When Ga substituting for Al in AgAlO2 (P63/mmc) (1 in 8) is calculated with HSE, the computed widest gap near the Fermi level is 2.821 eV and the computed gap between filled and empty levels is 2.821 eV. Experiment gives undoped AgAlO2 (β, cristobalite type) a band gap of 2.95 eV.
We ran r2SCAN+D3(BJ) on Nb substituting for Cu in CuO (P42/mmc) (1 in 16) (remark: doubtful: a missing or small moment may come from starting with too little spin, or none) and found that its density of states within about 0.4 eV of the Fermi level is 0.595 states/eV per atom.
We ran GGA-PBEsol on the (10-11) Fe$_3$Ga$_2$ surface (R-3m, rhombohedral) (film thickness 10.1 Å) and found that its surface energy is 1.98 J/m2.
We ran GAM on the (010) Au$_5$Zn$_2$Al$_2$ surface (C2/m, monoclinic) (film thickness 4.4 Å) (remark: doubtful) and found that its work function is 4.42 eV.
We ran PET-OMat-S+D3(BJ) (machine-learned potential) on Si substituting for As (SiAs) (site 1 of 3) in SbAs$_3$Te$_6$ (P2$_1$/m, monoclinic) (1 out of 12) and found that its substitution energy is -0.04 eV.
When Ti substituting for In (TiIn) in B2 PdIn (25% Ti doping) is calculated with GGA-PBEsol (remark: doubtful), the net spin moment of the cell is 1.06 μB and the largest spin moment on one atom is 0.761 μB.
When Hf$_3$ZrS$_5$Te$_3$ (P3m1, trigonal) is calculated with r2SCAN+D3(BJ), the lattice constant a is 3.751 Å and the lattice constant c is 25.05 Å.
When Nb substituting for vanadium (Nb$_{V}$) in CaV$_2$O$_5$ (Pmmn, orthorhombic) (12.5% Nb doping) is calculated with SOGGA (remark: not the ground state; doubtful: the moment doesn't fit the electron count, so bands are partly filled on this k-mesh), the net spin moment of the cell is 7.752 μB and the largest spin moment on one atom is 1.096 μB.
When Li substituting for Cu (LiCu) in TiNb$_3$Co$_7$Cu (R3m, rhombohedral) (1 out of 4) is calculated with r²SCAN, the lattice constant a is 4.739 Å, the lattice constant c is 22.93 Å, the mean distance from the doped site to its 6 nearest neighbours is 2.355 Å and the change in volume per atom is -0.193 %.
When the (100) surface of YCo2P2 (P4/nmm) (3.9 Å film) is calculated with PBEsol+SOC, the density of states within about 0.2 eV of the Fermi level is 0.701 states/eV per atom, the largest spin moment on one atom is 0.788 μB and the largest orbital moment on one atom, in size is 0.036 μB.
When a neutral vacant F site (VF) (site 3 of 3) in BaCuCoF$_6$ (C2, monoclinic) (supercell of 27 atoms) is calculated with LC-ωPBE, the computed gap between filled and empty levels is 5.199 eV, the net spin moment of the cell is 11 μB and the largest spin moment on one atom is 2.709 μB.
We ran GGA-PBEsol on the (11-20) HCoOCl surface (P6$_3$mc, hexagonal) (film thickness 6.6 Å) and found that its largest spin moment on one atom is 2.440 μB.
When a neutral Ni vacancy (site 2 of 2) in Ni4Ag3In3 (P-3m1) (30-atom cell, from the pure elements) is calculated with r²SCAN, the formation energy is -0.08 eV.
When the (11-20) IrNi$_2$Sb$_6$ surface (P-31m, trigonal) (film thickness 13.3 Å) is calculated with r²SCAN, the computed band gap is 0.00 eV.
We ran r²SCAN on BaMgH4 (Cmcm) and found that its lattice constant a is 4.170 Å, its lattice constant b is 13.68 Å and its lattice constant c is 5.679 Å.
We ran HSE on the (100) Mo$_3$CoNi$_2$Si$_3$ surface (Imm2, orthorhombic) (film thickness 7.4 Å) (remark: doubtful: it includes the strain energy of another functional's geometry) and found that its surface energy is 1.97 J/m2.
We ran r²SCAN on Bi substituting for Mo (BiMo) in A15 Mo$_3$Ir (1 out of 24) and found that its substitution energy is 2.61 eV.
We ran r²SCAN on the (11-20) surface of LiBa2CuP2 (P-6m2) (10.7 Å film) and found that its computed smallest direct gap is 0.954 eV.
When the (010) MoRuGe$_4$ surface (P2$_1$/m, monoclinic) (film thickness 7.0 Å) is calculated with vdW-DF-C09, the computed band gap is 0.00 eV.
We ran HSE06+D3 on a 2D slab of GeSbSe (C2/m, monoclinic) (2-layer-thick film) and found that its mean distance to the nearest neighbour is 2.479 Å, its height between the outermost atoms is 9.141 Å and its mean spacing of the layers is 5.825 Å.
We ran r²SCAN on Ti$_2$W$_2$C$_3$ (C2/m, monoclinic) and found that its volume is 11.2 Å³/atom.
We ran HSE on Ta$_5$Se$_8$ (C2/m, monoclinic) and found that its density of states within about 0.4 eV of the Fermi level is 0.358 states/eV per atom.
When the (10-10) Pd$_6$Cu$_2$Ge surface (P-62m, hexagonal) (film thickness 18.8 Å) is calculated with r²SCAN, the density of states within about 0.2 eV of the Fermi level is 0.431 states/eV per atom.
When a neutral Se-on-S antisite (SeS) in ordered Cs$_2$S$_{0.5}$Se$_{0.5}$ (R-3m, rhombohedral) (24-atom supercell, elemental reference states) is calculated with HSE (remark: doubtful: it includes the strain energy of another functional's geometry), the formation energy is -0.27 eV.
When Cr3Si-type Ta$_3$Si is calculated with PET-OMat-S (machine-learned potential), the longitudinal speed of sound in a polycrystal is 4.635 km/s, the transverse speed of sound in a polycrystal is 2.389 km/s and the elastic Debye temperature is 310.5 K.
We ran mTASK on Sc$_4$InAl$_3$N$_8$ (R3m, rhombohedral) and found that its computed widest gap near the Fermi level is 1.270 eV and its computed gap between filled and empty levels is 1.270 eV.
We ran r2SCAN+D4 on a neutral Li interstitial (Li$_{i}$) in Na$_2$HOBr (P2$_1$/m, monoclinic) (30-atom supercell, elemental reference states) and found that its formation energy is 1.59 eV.
We ran HSE on Cd2HgS3 (Cc) and found that its computed widest gap near the Fermi level is 1.519 eV and its computed gap between filled and empty levels is 1.519 eV.
When the (100) CaPt$_2$Ga$_2$ surface (P4/nmm, tetragonal) (film thickness 8.2 Å) is calculated with HSE (remark: doubtful: it includes the strain energy of another functional's geometry), the surface energy is 1.11 J/m2.
We ran BEEF-vdW on Sb substituting for As (SbAs) in Sc$_4$GeAsTe$_2$ (P2/m, monoclinic) (1 out of 4) and found that its density of states within about 0.4 eV of the Fermi level is 0.376 states/eV per atom.
When a neutral vacant Ti site (VTi) (site 3 of 3) in MgTi$_5$ (P-6m2, hexagonal) (in the titanium-rich limit, using a cell of 24 atoms) is calculated with r²SCAN, the formation energy is 2.02 eV.
We ran HSE on a neutral C interstitial in Ba3Sc2BiO9 (P-3m1) (30-atom cell, from the pure elements) (remark: doubtful: it includes the strain energy of another functional's geometry) and found that its formation energy is -4.01 eV.